Simulation summary

Hf6CoSe2 in P-62m, under uniaxial strain of +2.4% in the [1-100] direction by MACE-MPA-0 (machine-learned potential) => mean atomic volume 19 Å3/atom
MgGdPd4In2 in R-3m by PBEsol => average DOS within approximately ±0.2 eV of the Fermi level 0.385 states/eV per atom, spin polarization near the Fermi level -0.93 %, largest atomic spin magnetic moment 6.806 Bohr magnetons
tetragonal InTe in I4/mcm, under uniaxial strain of +2.4% in the [001] direction by LDA => strain-induced change in total energy 2.103 meV atom⁻¹, applied uniaxial stress (σ > 0 for tension) 1.018 GPa
Ba2AgB2O6 in C2/m by WC (remark: doubtful: it includes the strain energy of another functional's geometry) => heat of formation -2.3 eV per atom